| Formula | Case | Theory | Ionization energy [eV] |
|---|---|---|---|
| germania (GeO2) | 2D form | PBE | 8.40 |
| HfW2S3Se3 | 2D form | PBE | 5.62 |
| HfS2 | sheet, -1% uniaxial strain along a shortest lattice vector | PBE | 6.36 |
| zinc telluride (ZnTe) | 2D form | PBE | 5.19 |